First-principles data

PET-OMAD-S (machine-learned potential) predicts that LaYAu2Ge2 in Imm2 (remark: doubtful: the cell and its end members may not have kept one structure) has a mixing enthalpy with respect to P63/mmc LaAuGe and P63/mmc YAuGe of 11.02 meV atom⁻¹.